formula; method; remark; result
As₂₅Ge₂₀Ga₁₅S₄₀ glass; a learned potential; -; "density 3.824 g/cm³; number density 40.73 atoms/nm³; mean coordination 3.06"
glassy Co₅₈Fe₂₅Hf₁₇; DFT (r2SCAN); a learned potential made the glass; "density 10.14 g/cm³; mean coordination 12.5; mean bond length 2.632 Å; formation energy -0.0404 eV/atom"
34.1Ga₂O₃–24.6In₂O₃–41.3ZnO glass (mol%); r2SCAN with HSE06's shift; a learned potential made the glass; refractive index at 633 nm 2.001
33.3La₂O₃–53.3HfO₂–13.3PbO glass (mol%); r2SCAN+rVV10; a learned potential made the glass; "density 7.670 g/cm³; Young's modulus 92.3 GPa; mean coordination of the cations 6.28; mean bond length 2.326 Å; formation energy -3.55 eV/atom"
87.2TiO₂–10.3SiO₂–2.6Nb₂O₅ glass (mol%); r2SCAN+rVV10; a learned potential made the glass; "density 3.824 g/cm³; Young's modulus 119 GPa; mean coordination of the cations 5.54; mean bond length 1.921 Å; formation energy -3.22 eV/atom"
55.2HfO₂–34.3TiO₂–10.5Ta₂O₅ glass (mol%); r2SCAN+rVV10; a learned potential made the glass; "density 7.633 g/cm³; Young's modulus 122 GPa; mean coordination of the cations 6.05; mean bond length 2.033 Å; formation energy -3.45 eV/atom"
glassy Fe₆₅Al₂₀B₁₅; DFT (r2SCAN); a learned potential made the glass; "density 6.324 g/cm³; mean coordination 12.2; mean bond length 2.525 Å; formation energy -0.0400 eV/atom"
57.8HfO₂–23.5TiO₂–7Ta₂O₅–11.8ZrO₂ glass (mol%); DFT (r2SCAN); a learned potential made the glass; static dielectric constant 20.9